crystal	symmetry	case	functional	result
KHg₂InSe₄	I222, No. 23	-	DFT (r2SCAN)	lowest optical phonon at the zone centre (negative if imaginary) 35.86 cm⁻¹; mean electronic relative permittivity 5.796; long-wavelength refractive index (mean over directions) 2.407
Ca₆ZrSe₈	Fm-3m, No. 225	+1.2% biaxial strain in the (111) plane	DFT (PBEsol)	lowest optical phonon at the zone centre (negative if imaginary) 72.11 cm⁻¹; mean electronic relative permittivity 6.165; long-wavelength refractive index (mean over directions) 2.483
ReRh2	Cmcm	+1% biaxial strain in the (010) plane	DFT (r2SCAN)	lowest optical phonon at the zone centre (negative if imaginary) 101.1 cm⁻¹
InAl2GaBAs5	Cm	+1% biaxial strain in the (001) plane	DFT (r2SCAN)	lowest optical phonon at the zone centre (negative if imaginary) 57.48 cm⁻¹